First-principles data

compound, symmetry, measured, method, remark, result
LiAgI₂, R3̄m, -, DFT-HSE06, -, calculated minimum direct energy gap 3.37 eV
InSBr, P2₁/m, -, DFT-HSE06, -, calculated minimum direct energy gap 2.72 eV
Rb₂Sn₂O₃, Pmn2₁, -, DFT-HSE06, -, calculated minimum direct energy gap 3.42 eV
K2S, Fm-3m, -, DFT-HSE06, -, calculated minimum direct energy gap 3.50 eV
KAu(IO₃)₄, P1̄, -, DFT-HSE06, -, calculated minimum direct energy gap 3.18 eV
Li₂NiO₃, C2/m, -, DFT-HSE06, -, calculated minimum direct energy gap 3.19 eV
Pr₂Ti₂O₅S₂, I4/mmm, -, DFT-HSE06, 4f levels left out, calculated minimum direct energy gap 2.06 eV
TlCuRh₂Se₄, R3m, -, DFT-HSE06, -, calculated minimum direct energy gap 1.16 eV
PbThTe₃, Pnma, -, DFT-HSE06, -, calculated minimum direct energy gap 1.19 eV
Li₂PbCl₆, C2/m, -, DFT-HSE06, -, calculated minimum direct energy gap 2.90 eV
Rb₅TeCl₃, P4/mmm, -, r²SCAN+rVV10, -, calculated minimum direct energy gap 1.58 eV
W2O2Se5, C2/c, -, DFT-HSE06, -, calculated minimum direct energy gap 1.91 eV
spinel Y2CdSe4, Fd-3m, -, r²SCAN+rVV10, -, calculated minimum direct energy gap 1.05 eV
PbMg(BO₃)₂, R3̄, -, DFT-HSE06, -, calculated minimum direct energy gap 3.92 eV
KYO₂, R3̄m, -, DFT-HSE06, -, calculated minimum direct energy gap 5.82 eV
NaLaTi₂O₆, Cmcm, -, DFT-r2SCAN, -, calculated minimum direct energy gap 2.40 eV
NbTe₂I₂, P1̄, -, HSE06+D3, -, calculated minimum direct energy gap 1.02 eV; density 6.55 g cm⁻³; energy relative to the most stable decomposition products 15 meV/atom
HgGa₂SeS₃, P2, -, DFT-HSE06, -, calculated minimum direct energy gap 2.27 eV
K₃LuI₆, R3̄, -, DFT-HSE06, -, calculated minimum direct energy gap 4.77 eV
Na₄MgGe₂Se₆, C2, band gap 2.53 eV, DFT-HSE06, -, calculated minimum direct energy gap 3.16 eV
Cu₃I₂Cl, Pnma, -, DFT-HSE06, -, calculated minimum direct energy gap 2.75 eV
CsInZr2O6, P-1, -, DFT-HSE06, -, calculated minimum direct energy gap 5.50 eV
K₂PtAs₂, Cmcm, -, DFT-HSE06, -, calculated minimum direct energy gap 0.86 eV
Ba₄Bi₂Te, I4̄2d, -, DFT-HSE06, -, calculated minimum direct energy gap 1.45 eV